With ωB97X-D3(BJ), we obtain for the product complex of the gas-phase ligand exchange Zr(N(CH3)2)4 + SiH2Cl2 → Zr(N(CH3)2)3Cl + SiH2ClN(CH3)2 (spin singlet) a zirconium–nitrogen distance for the bond that the reaction cleaves of 2.43 Å, a Mayer bond order (MBO) of the Zr–N bond cleaved during the reaction of 0.33, a silicon–chlorine distance for the bond that the reaction cleaves of 4.13 Å, a Mayer bond order (MBO) of the Si–Cl bond cleaved during the reaction of 0.00, a separation of the zirconium and chlorine atoms between which the reaction forms a bond of 2.40 Å and a MBO of the Zr–Cl bond that forms in the reaction of 1.05.